Calculated properties

DFT-r2SCAN gives a neutral Mo-on-Cr antisite defect (MoCr) in trigonal CrMo2N4W (P-3m1) (supercell of 32 atoms) a density of states within about 0.4 eV of the Fermi level of 0.444 states/eV per atom. PBE+D3 gives a neutral Cu-on-Lu antisite defect (CuLu) in cubic Cu5Lu (F-43m) (supercell of 24 atoms) a density of states within about 0.4 eV of the Fermi level of 0.429 states/eV per atom. DFT-PBEsol predicts that a neutral Be vacancy defect (VBe) (12-fold site) in monoclinic Be12Ti (C2/m) (supercell of 26 atoms) has a density of states within about 0.4 eV of the Fermi level of 0.223 states/eV per atom. DFT-r2SCAN predicts that a neutral Ni-on-As antisite defect (NiAs) in pyrite-type nickel diarsenide (supercell of 24 atoms) has a density of states within about 0.4 eV of the Fermi level of 0.352 states/eV per atom. DFT-PBE gives face-centered cubic technetium a density of states within about 0.4 eV of the Fermi level of 1.079 states/eV per atom, a Drude plasma energy (mean over directions) of 10.68 eV and a resistivity times mean free path, ρλ (mean over directions) of 3.413 10⁻¹⁶ Ω m². optB86b-vdW gives a Fe-on-Cu substitution (FeCu) in monoclinic Al2CuNi (Cm) (25% Fe-doped) a density of states within about 0.4 eV of the Fermi level of 0.357 states/eV per atom, a spin polarisation near the Fermi level of -12.88 %, a net spin moment of the cell of 0.864 μB and a largest spin moment on one atom of 1.047 μB. DFT-PBE gives tetragonal Cu4KMo4N8Na3 (I-4m2) a density of states within about 0.4 eV of the Fermi level of 0.554 states/eV per atom. DFT-PBEsol predicts that Al substituting for Ge in TiTaSiGe (Pmm2) (25% Al) has a density of states within about 0.4 eV of the Fermi level of 0.512 states/eV per atom. PBE+D3(BJ) predicts that an As-on-S substitution (AsS) (next to 3 Ta) in hexagonal MoS4Ta (P-6m2) (6.25% As-doped) has a density of states within about 0.4 eV of the Fermi level of 0.369 states/eV per atom. r2SCAN+rVV10 predicts that a neutral Zr-on-Hf antisite defect (ZrHf) in rhombohedral HfN4Zr3 (R-3m) (supercell of 32 atoms) has a density of states within about 0.4 eV of the Fermi level of 0.294 states/eV per atom. revPBE gives a Sn-on-W substitution (SnW) (next to 3 Ge and 7 Si) in orthorhombic Ge3Mo2Si5W2 (Amm2) (16.7% Sn-doped) a density of states within about 0.4 eV of the Fermi level of 0.287 states/eV per atom. LAK predicts that a neutral Cr vacancy defect (VCr) in tetragonal chromium nitride (CrN) (I4/mmm) (supercell of 32 atoms) (remark: doubtful) has a density of states within about 0.4 eV of the Fermi level of 0.338 states/eV per atom and a spin polarisation near the Fermi level of -15.87 %. PBE+D3(BJ) gives a Hf-on-Zr substitution (HfZr) in trigonal MoS3TeZr (P3m1) (site fraction 1/4) (remark: doubtful) a density of states within about 0.4 eV of the Fermi level of 0.452 states/eV per atom. RPBE predicts that a Ga-on-Si substitution (GaSi) in tetragonal CePd2Si2 (I4/mmm) (-1.6% (001) epitaxial strain, dopant fraction 1/10) has a density of states within about 0.4 eV of the Fermi level of 1.588 states/eV per atom, a spin polarisation near the Fermi level of 22.64 % and a largest spin moment on one atom of 0.310 μB. DFT-PBE gives AgCu4Al5 (C2/m) a density of states within about 0.4 eV of the Fermi level of 0.212 states/eV per atom. DFT-PBEsol predicts that a neutral Ga vacancy (next to 6 Ga) in Ga13C2 (R-3m) (30-atom cell) (remark: doubtful) has a density of states within about 0.4 eV of the Fermi level of 0.345 states/eV per atom. vdW-DF-cx predicts that monoclinic GeNi2Pd2Si3 (Pm) has a density of states within about 0.4 eV of the Fermi level of 0.315 states/eV per atom. DFT-r2SCAN predicts that a neutral N vacancy defect (VN) (next to 2 Ti and 4 Zr) in orthorhombic N2TiZr3 (Amm2) (supercell of 24 atoms) has a density of states within about 0.4 eV of the Fermi level of 0.584 states/eV per atom. DFT-PBEsol gives Ag (Im-3m) a density of states within about 0.4 eV of the Fermi level of 0.274 states/eV per atom, an elastic constant C11 of 107.9 GPa, an elastic constant C12 of 118.7 GPa and an elastic constant C44 of 68.12 GPa. DFT-PBEsol predicts that a Ti-on-Zr substitution (Ti_Zr) (site 1 of 2) in trigonal N3VZr2 (P-3m1) (25% Ti-doped) has a density of states within about 0.4 eV of the Fermi level of 0.570 states/eV per atom, a net spin moment of the cell of 0.000 μB and a largest spin moment on one atom of 0.000 μB. vdW-DF2 gives a neutral Au-on-Ag antisite defect (AuAg) in trigonal AgAu3In (P3m1) (supercell of 30 atoms) (remark: doubtful) a density of states within about 0.4 eV of the Fermi level of 0.293 states/eV per atom. r2SCAN+rVV10 gives a Ge-on-C substitution (GeC) (next to 6 Ta) in monoclinic C3Ta2Ti (C2/m) (-0.75% biaxial strain in the (11-20) plane (cubic {110}), 1 in 12 substituted) a density of states within about 0.4 eV of the Fermi level of 0.289 states/eV per atom. r2SCAN+D3(BJ)-ATM gives Nb4As3P (Cm) a density of states within about 0.4 eV of the Fermi level of 0.241 states/eV per atom. DFT-PBE gives NbW (Pm-3m) a density of states within about 0.4 eV of the Fermi level of 0.687 states/eV per atom, a Drude plasma energy (mean over directions) of 8.097 eV, a resistivity times mean free path, ρλ (mean over directions) of 6.837 10⁻¹⁶ Ω m² and an energy of mixing from Nb and W in the Im-3m structure of -43.72 meV/atom.